Computed values

PBE0-D3(BJ)//ωB97X-D3(BJ) predicts that the protolysis reaction IrF6(g) + (CH3)2NNH2(g) → Ir(CH3N(CH3)NH)F5(g) + HF(g) (remark: the same calculation in ωB97M-V missed its lab check on activation energies; strong spin-orbit coupling is left out) has an enthalpy of activation at 298 K relative to the separated reactants on the quartet path of -71.5 kJ mol⁻¹.
HSE06 ΔSCF on r2SCAN geometries predicts that a random atom in amorphous Ga-Zn mixed oxide with a molar Ga-to-Zn ratio of 1:5 (defectless) (remark: not checked against measurements; a learned potential made the glass) has a ΔEB(Zn 2p) relative to the Zn average in the defect-free film (mean of 14 sites) of 0.06 eV, a Zn 2p chemical shift with respect to the average Zn 2p binding energy in the defect-free film, lowest of 14 sites of -0.70 eV, a Zn 2p chemical shift with respect to the average Zn 2p binding energy in the defect-free film, highest of 14 sites of 0.89 eV, a 1-standard-deviation spread of the Zn 2p XPS chemical shift over 14 sites of 0.40 eV, an average Zn 2p chemical shift for zinc bonded to 3 O (3 sites, relative to the mean zinc binding energy in the defect-free film) of 0.67 eV and an average Zn 2p chemical shift for zinc bonded to 4 O (10 sites, relative to the mean zinc binding energy in the defect-free film) of -0.10 eV.